Calculated properties

Tl/Si(001) Schottky junction | r2SCAN | areal energy density of the interface 0.92 J/m2
VNi3/Si(110) Schottky junction | r2SCAN | areal energy density of the interface -0.38 J/m2
Ni3Ge/ZnO(0001) Schottky junction | r2SCAN | areal energy density of the interface 1.26 J/m2
RhSi/Si(001) Schottky junction, with P segregated at the interface | r2SCAN | areal energy density of the interface 1.21 J/m2
TiGe2/GaN(000-1) Schottky junction | r2SCAN | areal energy density of the interface 1.50 J/m2
W on CdSe(10-10) | r2SCAN | areal energy density of the interface 1.63 J/m2
V3Pd/c-BN(110) Schottky junction | r2SCAN | areal energy density of the interface 3.23 J/m2
ErSi/ZnSe(001) Schottky junction | r2SCAN | areal energy density of the interface -1.10 J/m2
In/CdZnTe2(001) Schottky junction | r2SCAN | areal energy density of the interface 0.14 J/m2
Cr3Si/c-BN(110) Schottky junction | r2SCAN | areal energy density of the interface 4.28 J/m2
PdCoO2/InP(001) Schottky junction | r2SCAN | areal energy density of the interface -1.77 J/m2
ScNiGa2/GaAs(110) Schottky junction | r2SCAN | areal energy density of the interface 0.24 J/m2
ErPt3/3C-SiC(001) Schottky junction | r2SCAN | areal energy density of the interface 0.96 J/m2
Pt/AlN(0001) Schottky junction | r2SCAN | areal energy density of the interface 1.54 J/m2
ScZn on GaN(000-1) | r2SCAN | areal energy density of the interface -0.05 J/m2
ErPt2/AlGaN2(0001) Schottky junction | r2SCAN | areal energy density of the interface 1.16 J/m2